DFT results

elpasolite Cs2NaSmCl6 by r²SCAN and r²SCAN+rVV10 (remark: has imaginary modes) -> optical permittivity ε_opt 2.69, ionic contribution to the dielectric constant 5.49, real part of the refractive index 1.64, double refraction 0.000, normal-incidence reflectance below the band gap 0.059, α_e 26.7 Å³ per formula unit